First-principles data

When Ba$_{3}$SeTe$_{2}$ (space group P3m1, No. 156) (12% unlike-species pairs, P3m1 ordering) is calculated with DFT (PBEsol), the relative energy taking the P$\bar{6}$m2 atomic ordering with 38% unlike-species pairs as zero is -5.633 meV atom⁻¹. When Ca$_{3}$SSe$_{2}$ (space group P$\bar{6}$m2, No. 187) (19% unlike-species pairs, P$\bar{6}$m2 ordering) is calculated with PET-MAD-S 1.6+D3(BJ) (machine-learned potential), the relative energy taking the P$\bar{6}$m2 atomic ordering with 38% unlike-species pairs as zero is -8.544 meV atom⁻¹.